Calculated properties

formula & case & functional & remark & result \\
\hline
HF-covered hydroxylated α-Al$_{2}$O$_{3}$(0001) (bridging OH 15.3 nm⁻², HF 4.4 nm⁻²) & 1.37 nm² surface cell & r2SCAN+rVV10 & a rebuilt layer, which a real surface needn't reach & q_F from Bader charge analysis, averaged over added F with 2 Al in the first coordination shell -0.91 e; average F–Al distance for added F with 2 bonded Al neighbours 1.845 Å \\
amorphous InGaZnO4 of low density (4.75 g/cm³) & Zn atom (bonded to 4 O at 1.91 to 2.32 Å), defect-free, quenched sample 3 & r2SCAN with semicore states & such values missed their lab check; a learned potential made the glass & zinc-67 quadrupolar coupling C_Q 35.9 MHz \\